When ErZnAsO (space group P4/nmm) is calculated with r²SCAN, the ⟨V_Bader⟩(Er) is 14.1 Å^3, the ⟨V_Bader⟩(Zn) is 13.4 Å^3, the ⟨V_Bader⟩(As) is 27.3 Å^3 and the ⟨V_Bader⟩(O) is 12.3 Å^3.